Formula  Symmetry  Theory  Remark  Result
Ga4Pd4Ba  I4/m  DFT (r2SCAN)  -  nearest-neighbour bond length d(Pd–Ga) 2.45 Å; nearest-neighbour bond length d(Ba–Ga) 3.55 Å
GaRu2B  Cmcm  DFT (r2SCAN)  -  N(EF) 0.31 per eV per atom
SnIrCoMn  F-43m  DFT (r2SCAN)  -  optical dielectric constant (real part, 633 nm) 11; dielectric loss factor ε″ at 633 nm wavelength 12
NbWIrPt  Pmmm  DFT (r2SCAN)  -  CIELAB lightness L* 81; CIE 1976 a* coordinate 0.00; b* 0.00; chroma C* 0.00
Mg4In5Ga  P-1  DFT (r2SCAN)  -  bandwidth of hyperbolic dispersion 0.00 eV; average interband contribution to Im(ε) in the 800–2500 nm range 70
CaYV2O6  P21  r2SCAN+U  -  dE_g/dP -11.0 meV/GPa; calculated ∂Eg/∂(ln V) 2.06 eV; calculated volume deformation potential of the minimum direct band gap 2.00 eV; volume dependence of the magnetic moment, ∂ln m/∂ln V 0.32; bulk modulus B 187 GPa
Cr5(PO4)4  P-1  r2SCAN+U  -  width of the fully spin-polarized energy window below the VBM 0.46 eV; energy separation between the spin-up and spin-down conduction band minima 0.01 eV
Sn2Ag2La  P4/nmm  DFT (r2SCAN)  -  optical dielectric constant (real part, 633 nm) -0.76; dielectric loss factor ε″ at 633 nm wavelength 19
scolecite (CaAl2Si3O10·3H2O)  -  DFT (r2SCAN)  -  electric field gradient Vzz at Ca 1.54 ×10²¹ V/m²; electric field gradient asymmetry η at the calcium nucleus 0.94; magnitude of CQ(Ca) 1.52 MHz; highest ν_NQR(Ca) 0.294 MHz
In5MgTe8  C2  r2SCAN+rVV10  -  bare plasma frequency ωpl 1.62 eV; root-mean-square Fermi velocity 3.58 ×10⁵ m/s; ρ0λ product 71.1 ×10⁻¹⁶ Ω m²; lowest Drude plasma frequency 0.92 eV; largest principal plasma frequency 1.95 eV; resistivity scaling figure of merit ρλ for the best axis 50.7 ×10⁻¹⁶ Ω m²
NiNbHf2  P4/mmm  DFT (r2SCAN)  -  optical dielectric constant (real part, 633 nm) -13; dielectric loss factor ε″ at 633 nm wavelength 20
AlMo12Ge3  Pmmm  DFT (r2SCAN)  -  mean atoms-in-molecules (AIM) basin volume for Mo 15.5 Å3; mean atoms-in-molecules (AIM) basin volume for Al 8.0 Å3; mean atoms-in-molecules (AIM) basin volume for Ge 15.4 Å3
VSbO2F6  P-1  r2SCAN+rVV10  -  effective mass of electrons 17.00 mₑ
C14H12N2O5  P-1  hybrid DFT (HSE06)  -  calculated minimum direct energy gap 3.13 eV; calculated band gap with SOC 3.12 eV
Am3AlCoS7  P6_3  DFT (r2SCAN)  -  electric field gradient Vzz at Co 0.75 ×10²¹ V/m²; electric field gradient asymmetry η at the cobalt nucleus 0.00; magnitude of CQ(Co) 7.64 MHz; highest ν_NQR(Co) 1.64 MHz; electric field gradient Vzz at Al 0.00 ×10²¹ V/m²
Sr5Ba2  C2/m  DFT (r2SCAN)  -  average net Bader charge per Ba atom 0.38 e; average net Bader charge per Sr atom -0.15 e
InBa4SbO8  Cmmm  DFT (r2SCAN)  -  elastic constant C11 176 GPa; elastic constant C12 71.4 GPa; elastic constant C13 58.0 GPa; elastic constant C22 193 GPa; elastic constant C23 72.3 GPa; elastic constant C33 175 GPa
IrNiFe2  I4/mmm  DFT (r2SCAN)  -  reflectivity for light of wavelength 450 nm 68 %; reflectivity for light of wavelength 550 nm 67 %; reflectivity for light of wavelength 633 nm 67 %; reflectivity for light of wavelength 650 nm 66 %
Sn2Th  Cmcm  DFT (r2SCAN)  -  ħω_p (intraband, unscreened) 3.06 eV; minimum Drude plasma frequency over polarization directions 2.16 eV; lowest plasmon frequency 13.98 eV; solar energy absorption of an opaque layer 41 %; daylight transmission at 10 nm thickness 23 %; bandwidth of hyperbolic dispersion 0.00 eV
RhPd3Cu12  P4/mmm  DFT (r2SCAN)  -  mean atoms-in-molecules (AIM) basin volume for Rh 15.6 Å3; mean atoms-in-molecules (AIM) basin volume for Pd 15.6 Å3; mean atoms-in-molecules (AIM) basin volume for Cu 11.2 Å3
SrAu6Al  P4/mmm  DFT (r2SCAN)  -  imaginary part of the interband dielectric function at 0.5 eV 85; imaginary part of the interband dielectric function at 0.75 eV 62; imaginary part of the interband dielectric function at 1 eV 45; imaginary part of the interband dielectric function at 1.25 eV 27; imaginary part of the interband dielectric function at 1.5 eV 17; imaginary part of the interband dielectric function at 2 eV 9.3
Hf3Mn2In3  P-62m  DFT (r2SCAN)  metallic, and in good metals electrons carry most of the heat  Pugh's ductility index (B/G) 1.91; longitudinal wave speed cL 3.91 km s⁻¹; transverse acoustic velocity 2.17 km s⁻¹; average sound velocity 2.42 km s⁻¹; TD 267 K; minimum phonon thermal conductivity 0.63 W/(m K)
KCdAsO4  R-3  DFT (r2SCAN)  -  energy offset between the first and second valence bands 0.00 eV
Hg5Te4S  R3m  hybrid DFT (HSE06)  -  calculated band gap with SOC 0.00 eV
NaKS3  Cmc2_1  r2SCAN+rVV10  -  shortest S–S distance 2.09 Å; nearest-neighbour bond length d(Na–S) 2.84 Å; nearest-neighbour bond length d(K–S) 3.20 Å
NbSeO5  P1  r2SCAN+rVV10  -  energy offset between the first and second valence bands 0.20 eV
Ba8As5Te  I-4  r2SCAN+rVV10  -  elastic constant C11 65.9 GPa; elastic constant C12 16.8 GPa; elastic constant C13 17.5 GPa; elastic constant C33 70.0 GPa; elastic constant C44 14.5 GPa; elastic constant C66 13.8 GPa
Sn3W(PO4)6  R3  DFT (r2SCAN)  -  density of states effective mass for electrons 16 mₑ; conduction band effective density of states Nc at 300 K 1.6e+21 cm⁻³; energy of the next conduction band above the lowest one 0.01 eV; mh* 9.5 mₑ; hole DOS effective mass 14 mₑ; hole effective density of states (Nv) at 300 K 1.3e+21 cm⁻³
Ca2SiO3Cl2  I4/m  DFT (r2SCAN)  -  ab-plane effective electron mass 0.52 mₑ; me* along c 0.48 mₑ
K2CeScSe4  P2/m  r2SCAN+rVV10  -  formation enthalpy -1.93 eV per atom
IrSrKH6  F-43m  DFT (r2SCAN)  -  distance to the convex hull 0.0 meV/atom; E_coh 3.28 eV per atom; ρ 4.65 g/cm3; energy of formation including the spin-orbit interaction -0.640 eV per atom
Ca4IrGa12  Im-3m  DFT (r2SCAN)  -  atomic volume 19.1 Å³/atom